Simulation summary

We ran r²SCAN on molybdenum nitride (MoN₂) [P6₃/mmc] (under uniaxial strain of -1.2% in the [112̄0] direction) and found that its lattice constant a is 2.915 angstrom, its cell length c is 7.738 angstrom, its D_calc is 7.289 g/cc, its average nearest-neighbor distance ⟨d_NN⟩ is 1.614 angstrom, its min. N–1NN distance is 1.380 angstrom and its longest N–X distance (X = first-shell neighbor) is 1.380 angstrom.
When Zr₂AsP [R3m] is calculated with MACE-MPA-0 (machine-learned potential), the volume per atom is 19.4 Å³/atom.